Simulation summary

formula  case  theory  remark  mean H-Cl ICOHP (added H bonded to 1 Cl) [eV]  mean H-Cl bond order ICOBI (added H bonded to 1 Cl)
α-quartz SiO2(0001) with 9.7 geminal silanols per nm², after adsorbing 2.8 HCl per nm²  1.44 nm² cell  r2SCAN+rVV10  from a provisional projection  -7.40  0.79